Ni₂PdSn (Fm-3m, #225) by PBEsol -> DOS within ~0.2 eV of EF 0.592 states/eV per atom, mean magnitude of the group velocity on the Fermi surface 5.660 10⁵ m/s
TaGeSi (I4mm, #107), using the WGeSi cell parameters by LDA -> DOS within ~0.2 eV of EF 0.273 states/eV per atom, mean magnitude of the group velocity on the Fermi surface 7.755 10⁵ m/s
rock-salt SnAs (Fm-3m) by SCAN -> DOS within ~0.2 eV of EF 0.317 states/eV per atom, mean magnitude of the group velocity on the Fermi surface 15.04 10⁵ m/s
LaCeNiO4 (I4mm), +3% biaxial strain in the (001) plane by PBE (remark: doubtful) -> DOS within ~0.2 eV of EF 0.990 states/eV per atom, spin polarization P close to the Fermi level 77.92 %, largest single-site spin moment (m_max) 0.612 μ_B, E(ε) − E(0) 9.633 meV per atom, average in-plane normal stress (+ tensile, − compressive) 5.413 GPa
BiI (bismuth monoiodide) (Pm-3m, #221) by PBE+D3(BJ) (remark: doubtful) -> DOS within ~0.2 eV of EF 0.782 states/eV per atom
Cd₄MnSe₅ (R3m, #160), at a pressure of 2 GPa by PBEsol (remark: doubtful: the average over energy may be far from the value at the Fermi level itself, and can even change the other way) -> DOS within ~0.2 eV of EF 0.011 states/eV per atom
Cu₃Sn₂Sb₂ (Cm, #8) by LAK -> DOS within ~0.2 eV of EF 0.336 states/eV per atom
PbNbCSn (P3m1, #156) by PBEsol -> DOS within ~0.2 eV of EF 0.661 states/eV per atom
ordered Sn₀.₆₂₅Ge₀.₃₇₅ (Cm, #8) by optB88-vdW -> DOS within ~0.2 eV of EF 0.070 states/eV per atom
ScBN2 (Pmm2), on the lattice of AlBN2 by TPSS -> DOS within ~0.2 eV of EF 0.171 states/eV per atom
MgPtAgGa (F-43m), at 2 GPa by PBE -> DOS within ~0.2 eV of EF 0.321 states/eV per atom, mean magnitude of the group velocity on the Fermi surface 10.16 10⁵ m/s
cubic Laves phase SrPd₂ (Fd-3m, #227) by LDA -> DOS within ~0.2 eV of EF 0.497 states/eV per atom
ZrTaSiPb (Pmmm, #47), at a pressure of 12 GPa by PBE -> DOS within ~0.2 eV of EF 0.501 states/eV per atom
NbWS₂Se₂, 2D form, uniaxial strain of +1% parallel to the shortest primitive vector, no Poisson relaxation by GFN1-xTB (tight binding) -> DOS within ~0.2 eV of EF 0.764 states/eV per atom, E(ε) − E(0) 0.835 meV per atom, uniaxial membrane stress (negative in compression) 0.728 N/m
Se (selenium) (C2/m, #12), at a pressure of 1.5 GPa by r2SCAN (remark: doubtful) -> DOS within ~0.2 eV of EF 0.113 states/eV per atom
Na4MnN2S (P4/mmm), at 6 GPa by LDA -> DOS within ~0.2 eV of EF 0.211 states/eV per atom